Compound & Space group & System & Theory & Result \\
\hline
ordered Si$_{2.5}$Ge$_{1.5}$C & R3m & at 6 GPa & hybrid DFT (HSE06) & DOS within ~0.2 eV of E$_{F}$ 0.097 states/eV per atom \\
As1 Na1 S2 & Pm & - & PET-OMat-S (machine-learned potential) & E$_{form}$ -0.58 eV per atom \\